First-principles data

crystal & symmetry & system & theory & remark & result \\
\hline
Mg2Cu3Ge & R-3m & - & LDA & - & DOS near EF (about ±0.2 eV) 0.259 states/eV per atom \\
Nb2GaAl3 & R-3m & at 6 GPa & r2SCAN+SOC & - & DOS near EF (about ±0.2 eV) 0.520 states/eV per atom \\
InGa4As2Sb3 & R3m & +1.5% uniaxial strain along [0001] & MS-PBEl & - & DOS near EF (about ±0.2 eV) 0.026 states/eV per atom \\
WMo4C5 & P-6m2 & - & HISS & - & DOS near EF (about ±0.2 eV) 0.127 states/eV per atom \\
ThSiSe & I4/mmm & - & r²SCAN & - & DOS near EF (about ±0.2 eV) 0.110 states/eV per atom \\
LaScNi2Ga2 & P-3m1 & on the lattice of LaScNi2Sn2 & HISS+SOC & doubtful: a control may not isolate what it is meant to, or may not be quite as described & DOS near EF (about ±0.2 eV) 0.411 states/eV per atom \\
Mo5GeSi4 & P4/mmm & - & TM & doubtful & DOS near EF (about ±0.2 eV) 1.073 states/eV per atom \\
Ag4Al & Immm & - & LDA & - & DOS near EF (about ±0.2 eV) 0.242 states/eV per atom \\
CsCl-type NiAl & - & -2% uniaxial strain along [110] & optB88-vdW & - & DOS near EF (about ±0.2 eV) 0.416 states/eV per atom; ⟨vF⟩ 7.038 10⁵ m/s; strain energy 3.237 meV atom⁻¹; longitudinal stress in uniaxial tension (+) or compression (−) -3.981 GPa \\
ZrNbBi & I4/mmm & - & r2SCAN+SOC & - & DOS near EF (about ±0.2 eV) 0.549 states/eV per atom \\
CoTe5 & P2/m & - & BEEF-vdW & doubtful & DOS near EF (about ±0.2 eV) 0.523 states/eV per atom \\
Ba2Au & I4/mmm & - & LDA & - & DOS near EF (about ±0.2 eV) 0.912 states/eV per atom; ⟨vF⟩ 4.036 10⁵ m/s \\
LuNi4Ge & F-43m & on the lattice of LuNi4Sn & HSE12s & - & DOS near EF (about ±0.2 eV) 0.534 states/eV per atom \\
SrPt4Ag & F-43m & - & HSE06 & - & DOS near EF (about ±0.2 eV) 0.434 states/eV per atom \\
SrPt2Au3 & P6/mmm & - & PBEsol & - & DOS near EF (about ±0.2 eV) 0.447 states/eV per atom; GH 49.66 GPa; E_VRH 132.9 GPa; C11 178.3 GPa; C12 96.58 GPa; C13 114.1 GPa \\
MgPdAu6 & I4/mmm & - & LAK & - & DOS near EF (about ±0.2 eV) 0.284 states/eV per atom \\
Zr2SSeTe2 & P3m1 & -2% biaxial strain in the (0001) plane & LDA & - & DOS near EF (about ±0.2 eV) 0.298 states/eV per atom; strain energy 7.229 meV atom⁻¹; average in-plane stress (tensile positive) -2.208 GPa \\
Nb3Co & Pm-3n & - & PBEsol & - & DOS near EF (about ±0.2 eV) 0.913 states/eV per atom; GH 89.19 GPa; E_VRH 234.1 GPa; C11 400.1 GPa; C12 111.4 GPa; C44 63.95 GPa \\
AgGaSSe & C2/m & on the lattice of InGaSSe & LDA & - & DOS near EF (about ±0.2 eV) 0.500 states/eV per atom \\
Ta2W2Mo & C2/m & - & LDA & - & DOS near EF (about ±0.2 eV) 0.470 states/eV per atom \\
ZrAuGa2 & P4/mmm & - & LDA & doubtful: the k-mesh, or the interpolation on it, may be too coarse & DOS near EF (about ±0.2 eV) 0.348 states/eV per atom \\
1T-ZrTe2 & P-3m1 & +1% uniaxial strain along [11-20] & r2SCAN+D3(BJ) & - & DOS near EF (about ±0.2 eV) 0.207 states/eV per atom; ⟨vF⟩ 3.805 10⁵ m/s; strain energy 0.643 meV atom⁻¹; longitudinal stress in uniaxial tension (+) or compression (−) 0.688 GPa \\
Cu2ZnSnSeTe3 & Cm & +3% biaxial strain in the (001) plane & r2SCAN+SOC & - & DOS near EF (about ±0.2 eV) 0.056 states/eV per atom \\
Ni2Al & Cmc21 & at 10 GPa & r2SCAN+rVV10 & - & DOS near EF (about ±0.2 eV) 0.677 states/eV per atom \\